Calculated properties

NbFe6Ge4Si2 in P6/mmm was studied in DFT-LDA (remark: doubtful: the cells may be in different spin or electronic states, so their differences needn't come from the stated change), where its density of states N(E) averaged over approximately E_F ± 0.4 eV equals 1.327 states/eV per atom and its largest local magnetic moment (spin contribution) equals 0.977 Bohr magnetons.